Calculated properties

Task: estimate the r2SCAN result for a neutral vacant Sc site (VSc) in scandium indium oxide ScInO3 [R-3] (40-atom supercell).
Answer: calculated largest E_g near the Fermi energy 2.934 eV and calculated highest occupied to lowest unoccupied eigenvalue gap 0.437 eV

Q: What does HSE06 give for Bi3SeTe2 [P3m1]?
A: The calculated largest E_g near the Fermi energy is 0.398 eV and the calculated highest occupied to lowest unoccupied eigenvalue gap is 0.398 eV.

Q: What does LDA give for Ge7Si3 [Cm]?
A: The calculated largest E_g near the Fermi energy is 0.305 eV and the calculated highest occupied to lowest unoccupied eigenvalue gap is 0.305 eV.

Task: estimate the LDA result for perovskite BaO3Sn.
Answer: calculated largest E_g near the Fermi energy 0.736 eV and calculated highest occupied to lowest unoccupied eigenvalue gap 0.736 eV
Experiment gives it a band gap of 3.1 eV (perovskite).

Task: estimate the PBE result for a neutral vacant Nb site (VNb) in tantalum niobium oxide TaNbO5 [Pmm2] (28-atom supercell) (remark: doubtful: the moment doesn't fit the electron count, so bands are partly filled on this k-mesh).
Answer: calculated largest E_g near the Fermi energy 1.153 eV and calculated highest occupied to lowest unoccupied eigenvalue gap 0.000 eV

Task: estimate the PBEsol result for a neutral vacant Te site (VTe) in a sheet of GaInSeTe (36-atom supercell).
Answer: calculated largest E_g near the Fermi energy 0.919 eV and calculated highest occupied to lowest unoccupied eigenvalue gap 0.919 eV

Task: estimate the PBE0 result for LiBSiO4 [I-4].
Answer: calculated largest E_g near the Fermi energy 9.359 eV and calculated highest occupied to lowest unoccupied eigenvalue gap 9.359 eV

Q: What does HSE06@PBE give for a neutral vacant O site (VO) (3-fold site) in indium aluminum oxide InAl3O6 [R3] (40-atom supercell)?
A: The calculated largest E_g near the Fermi energy is 2.812 eV and the calculated highest occupied to lowest unoccupied eigenvalue gap is 2.812 eV.